DFT results

HgCd2O3 in Imm2 by HSE06 with spin–orbit coupling → intrinsic electrical conductivity in the a direction divided by the relaxation time at 300 K 0.0098 ×10¹⁸ per Ω m s, intrinsic electrical conductivity in the a direction divided by the relaxation time at 600 K 0.37 ×10¹⁸ per Ω m s, intrinsic electrical conductivity in the a direction divided by the relaxation time at 900 K 1.4 ×10¹⁸ per Ω m s, σ_bb/τ at zero doping and T = 300 K 0.0097 ×10¹⁸ per Ω m s, σ_bb/τ at zero doping and T = 600 K 0.36 ×10¹⁸ per Ω m s, σ_bb/τ at zero doping and T = 900 K 1.4 ×10¹⁸ per Ω m s
Bi3InS6 in R3m by HSE06 with spin–orbit coupling → undoped electrical conductivity over relaxation time along the c axis at 600 K 0.00044 ×10¹⁸ per Ω m s, undoped electrical conductivity over relaxation time along the c axis at 900 K 0.0076 ×10¹⁸ per Ω m s
Bi4SnS7 in P-3m1 by HSE06 with spin–orbit coupling → undoped electrical conductivity over relaxation time along the c axis at 300 K 5.3e-05 ×10¹⁸ per Ω m s, undoped electrical conductivity over relaxation time along the c axis at 600 K 0.0080 ×10¹⁸ per Ω m s, undoped electrical conductivity over relaxation time along the c axis at 900 K 0.038 ×10¹⁸ per Ω m s
Sb8Te9 in R-3m by r2SCAN with spin–orbit coupling (remark: The undoped crystal's own electrons and holes change the coefficient by 10 μV/K or more up to 10¹⁹ per cm³ at 300 K, up to 10²⁰ at 600 K and up to 10²⁰ at 900 K, and the second set's often at heavier doping and lower temperature too. Those values, of which some even have their sign reversed, hang on the overlap, and on giving electrons and holes the same relaxation time. r2SCAN can close a real gap. HSE06 gives these bands no gap) → undoped electrical conductivity over relaxation time along the c axis at 300 K 1.2 ×10¹⁸ per Ω m s, undoped electrical conductivity over relaxation time along the c axis at 600 K 1.4 ×10¹⁸ per Ω m s
Ca2Ga2Se2S3 in P-3m1 by HSE06 with spin–orbit coupling → intrinsic σ/τ at 900 K 6e-05 ×10¹⁸ per Ω m s
NaCuZrS3 in Cmcm by HSE06 with spin–orbit coupling → intrinsic σ/τ at 600 K 1.3e-05 ×10¹⁸ per Ω m s
Ag2SiS3 in P21/c by r2SCAN with spin–orbit coupling → intrinsic σ/τ at 900 K 0.00010 ×10¹⁸ per Ω m s
BiIn2GaS6 in P21/m by r2SCAN with spin–orbit coupling → intrinsic σ/τ at 900 K 7.1e-05 ×10¹⁸ per Ω m s
AgCu2VSe4 in P-42m by HSE06 with spin–orbit coupling → intrinsic σ/τ at 900 K 0.00079 ×10¹⁸ per Ω m s
Cu2HgGeSe2S2 in Fmm2 by HSE06 with spin–orbit coupling → intrinsic electrical conductivity in the a direction divided by the relaxation time at 600 K 0.0016 ×10¹⁸ per Ω m s, intrinsic electrical conductivity in the a direction divided by the relaxation time at 900 K 0.043 ×10¹⁸ per Ω m s, σ_bb/τ at zero doping and T = 600 K 0.0016 ×10¹⁸ per Ω m s, σ_bb/τ at zero doping and T = 900 K 0.042 ×10¹⁸ per Ω m s, undoped electrical conductivity over relaxation time along the c axis at 600 K 0.0016 ×10¹⁸ per Ω m s, undoped electrical conductivity over relaxation time along the c axis at 900 K 0.042 ×10¹⁸ per Ω m s
Ag2SnF6 in P42/mnm by r2SCAN with spin–orbit coupling (remark: The undoped crystal's own electrons and holes change the coefficient by 10 μV/K or more up to 10¹⁸ per cm³ at 900 K, and the second set's often at heavier doping and lower temperature too. Those values hang on the gap, and on giving electrons and holes the same relaxation time. r2SCAN usually makes a gap too narrow. HSE06 gives these bands a gap of 3.17 eV; The holes are so heavy that they may hop rather than move in bands, which the calculation assumes) → intrinsic electrical conductivity in the a direction divided by the relaxation time at 900 K 0.00070 ×10¹⁸ per Ω m s, undoped electrical conductivity over relaxation time along the c axis at 900 K 0.00069 ×10¹⁸ per Ω m s
ordered Hg0.25Zn0.75O in Pmn21 by HSE06 with spin–orbit coupling → intrinsic electrical conductivity in the a direction divided by the relaxation time at 600 K 4.4e-05 ×10¹⁸ per Ω m s, σ_bb/τ at zero doping and T = 600 K 4e-05 ×10¹⁸ per Ω m s, undoped electrical conductivity over relaxation time along the c axis at 600 K 4.1e-05 ×10¹⁸ per Ω m s
Ba5In4Te4S7 in Imm2 by r2SCAN with spin–orbit coupling → undoped electrical conductivity over relaxation time along the c axis at 900 K 0.00015 ×10¹⁸ per Ω m s
KYTe2 in R-3m by r2SCAN with spin–orbit coupling → intrinsic electrical conductivity in the a direction divided by the relaxation time at 600 K 2e-05 ×10¹⁸ per Ω m s, undoped electrical conductivity over relaxation time along the c axis at 600 K 5.7e-06 ×10¹⁸ per Ω m s
Ag2HgSnSe2S2 in Fmm2 by HSE06 with spin–orbit coupling → intrinsic σ/τ at 300 K 1.1e-05 ×10¹⁸ per Ω m s, intrinsic σ/τ at 600 K 0.011 ×10¹⁸ per Ω m s, intrinsic σ/τ at 900 K 0.15 ×10¹⁸ per Ω m s
BaZrN2 in P4/nmm by r2SCAN with spin–orbit coupling → intrinsic electrical conductivity in the a direction divided by the relaxation time at 600 K 1.5e-05 ×10¹⁸ per Ω m s, undoped electrical conductivity over relaxation time along the c axis at 600 K 4e-07 ×10¹⁸ per Ω m s
CsSnPS4 in Pnma by r2SCAN with spin–orbit coupling → intrinsic σ/τ at 900 K 2.9e-05 ×10¹⁸ per Ω m s
Ca2CdP2 in Cmc21 by HSE06 with spin–orbit coupling → intrinsic electrical conductivity in the a direction divided by the relaxation time at 900 K 4.9e-05 ×10¹⁸ per Ω m s, σ_bb/τ at zero doping and T = 900 K 1.5e-05 ×10¹⁸ per Ω m s, undoped electrical conductivity over relaxation time along the c axis at 900 K 1.4e-05 ×10¹⁸ per Ω m s
orthorhombic antimony sulfide by r2SCAN with spin–orbit coupling → intrinsic σ/τ at 600 K 9.2e-06 ×10¹⁸ per Ω m s
Bi3AsTe6 in R3m by r2SCAN with spin–orbit coupling (remark: The undoped crystal's own electrons and holes change the coefficient by 10 μV/K or more up to 10¹⁹ per cm³ at 300 K, up to 10²⁰ at 600 K and up to 10²⁰ at 900 K, and the second set's often at heavier doping and lower temperature too. Those values, of which some even have their sign reversed, hang on the gap, and on giving electrons and holes the same relaxation time. r2SCAN usually makes a gap too narrow. HSE06 gives these bands a gap of 0.07 eV) → intrinsic electrical conductivity in the a direction divided by the relaxation time at 300 K 1.0 ×10¹⁸ per Ω m s, undoped electrical conductivity over relaxation time along the c axis at 300 K 0.26 ×10¹⁸ per Ω m s, undoped electrical conductivity over relaxation time along the c axis at 900 K 2.1 ×10¹⁸ per Ω m s
WMo2Te6 in P3m1 by r2SCAN with spin–orbit coupling (remark: The undoped crystal's own electrons and holes change the coefficient by 10 μV/K or more up to 10¹⁸ per cm³ at 600 K and up to 10¹⁹ at 900 K, and the second set's often at heavier doping and lower temperature too. Those values hang on the gap, and on giving electrons and holes the same relaxation time. r2SCAN usually makes a gap too narrow. HSE06 gives these bands a gap of 0.87 eV) → intrinsic σ/τ at 300 K 5.7e-06 ×10¹⁸ per Ω m s
K4ZnAs2 in R-3m by r2SCAN with spin–orbit coupling (remark: The undoped crystal's own electrons and holes change the coefficient by 10 μV/K or more up to 10¹⁸ per cm³ at 900 K, and the second set's often at heavier doping and lower temperature too. Those values hang on the gap, and on giving electrons and holes the same relaxation time. r2SCAN usually makes a gap too narrow. HSE06 gives these bands a gap of 1.41 eV) → intrinsic σ/τ at 600 K 0.00018 ×10¹⁸ per Ω m s
ordered W0.5Mo0.5S2 in P-3m1 by r2SCAN with spin–orbit coupling (remark: The undoped crystal's own electrons and holes change the coefficient by 10 μV/K or more up to 10¹⁸ per cm³ at 900 K, and the second set's often at heavier doping and lower temperature too. Those values hang on the gap, and on giving electrons and holes the same relaxation time. r2SCAN usually makes a gap too narrow. HSE06 gives these bands a gap of 1.33 eV) → undoped electrical conductivity over relaxation time along the c axis at 600 K 0.00010 ×10¹⁸ per Ω m s, undoped electrical conductivity over relaxation time along the c axis at 900 K 0.0048 ×10¹⁸ per Ω m s
BaIn2As2 in P2/m by HSE06 with spin–orbit coupling → smallest principal value of intrinsic σ/τ at 300 K 9.4e-07 ×10¹⁸ per Ω m s
ordered Mg0.2Cd0.8Te in R3m by r2SCAN with spin–orbit coupling → undoped electrical conductivity over relaxation time along the c axis at 600 K 2.7e-05 ×10¹⁸ per Ω m s, undoped electrical conductivity over relaxation time along the c axis at 900 K 0.0022 ×10¹⁸ per Ω m s
perovskite calcium metaplumbate by r2SCAN with spin–orbit coupling (remark: The undoped crystal's own electrons and holes change the coefficient by 10 μV/K or more up to 10¹⁸ per cm³ at 900 K, and the second set's often at heavier doping and lower temperature too. Those values hang on the gap, and on giving electrons and holes the same relaxation time. r2SCAN usually makes a gap too narrow. HSE06 gives these bands a gap of 1.70 eV) → intrinsic electrical conductivity in the a direction divided by the relaxation time at 600 K 6.4e-05 ×10¹⁸ per Ω m s, σ_bb/τ at zero doping and T = 600 K 6.4e-05 ×10¹⁸ per Ω m s, undoped electrical conductivity over relaxation time along the c axis at 600 K 4.9e-05 ×10¹⁸ per Ω m s
Ba4BiAsO in I4mm by HSE06 with spin–orbit coupling → intrinsic electrical conductivity in the a direction divided by the relaxation time at 300 K 1.8e-06 ×10¹⁸ per Ω m s, undoped electrical conductivity over relaxation time along the c axis at 300 K 2.8e-07 ×10¹⁸ per Ω m s
ZnBeTe2 in Pmn21 by r2SCAN with spin–orbit coupling → intrinsic electrical conductivity in the a direction divided by the relaxation time at 900 K 2.6e-05 ×10¹⁸ per Ω m s, σ_bb/τ at zero doping and T = 900 K 2.7e-05 ×10¹⁸ per Ω m s, undoped electrical conductivity over relaxation time along the c axis at 900 K 1.7e-05 ×10¹⁸ per Ω m s
Cu3VTeS3 in R3m by HSE06 with spin–orbit coupling → intrinsic σ/τ at 900 K 0.00076 ×10¹⁸ per Ω m s
ordered Hg0.2Cd0.8Te in R3m by r2SCAN with spin–orbit coupling (remark: The undoped crystal's own electrons and holes change the coefficient by 10 μV/K or more up to 10¹⁸ per cm³ at 600 K and up to 10¹⁹ at 900 K, and the second set's often at heavier doping and lower temperature too. Those values, of which some even have their sign reversed, hang on the gap, and on giving electrons and holes the same relaxation time. r2SCAN usually makes a gap too narrow. HSE06 gives these bands a gap of 0.75 eV) → undoped electrical conductivity over relaxation time along the c axis at 300 K 0.00027 ×10¹⁸ per Ω m s, undoped electrical conductivity over relaxation time along the c axis at 600 K 0.036 ×10¹⁸ per Ω m s, undoped electrical conductivity over relaxation time along the c axis at 900 K 0.21 ×10¹⁸ per Ω m s
anorpiment (arsenic(III) sulfide) by r2SCAN with spin–orbit coupling → intrinsic σ/τ at 900 K 2.4e-05 ×10¹⁸ per Ω m s